Calculated properties

Formula; Space group; Theory; Remark; Electron band mass [m0]
AlSbSe3; C2/m; rVV10; -; 0.74
AlCdInTe4; I-4; mTASK; doubtful; 0.25
LuGa4AlP6; P3m1; r2SCAN+SOC; -; 0.93
ordered Ba0.5Sr1.5MgSbAs; Cm; DFT-r2SCAN; doubtful: two programs disagree under PBEsol; 0.38
BaCd2O3; Immm; AM05; -; 0.19
zirconium germanate; I41/amd; optB88-vdW; -; 0.55
Al4Br4S2SeTe; P1; SCAN+rVV10; doubtful; 0.47
Ca2NbO6Sc; Fm-3m; DFT-r2SCAN; -; 0.61
HfO9Pb3Zr2; P3m1; AM05; -; 0.37
As3Cd2CsMg2; P4mm; SCAN; -; 0.27
GeMgSe4Zn; I-4; DFT-r2SCAN; -; 0.23
ordered MgS0.2Te0.8; Imm2; DFT-PBEsol; -; 0.20